DFT (r2SCAN) predicts that tetragonal Nb$_2$PdTa [P4mm, #99] has a formation energy of -0.1 eV per atom.
r2SCAN+rVV10 gives monoclinic GaLa$_4$PS$_2$ [P2/m, #10] a main component V$_{zz}$ of the EFG tensor at Ga of 7.47 ×10²¹ V/m², a gallium electric field gradient (EFG) asymmetry parameter of 0.17, a modulus of the gallium nuclear quadrupole coupling e²Qq/h of 30.9 MHz, a max. NQR freq. (Ga) of 15.5 MHz, a main component V$_{zz}$ of the EFG tensor at P of 0.76 ×10²¹ V/m² and a phosphorus electric field gradient (EFG) asymmetry parameter of 0.18.
r2SCAN+rVV10 gives monoclinic Br$_3$InTl [P2$_1$/c, #14] a mean atomic volume of 35 Å³/atom.
hybrid DFT (HSE06) gives orthorhombic CdF$_7$HfTl [Cmcm, #63] a calculated energy gap of 6.4 eV.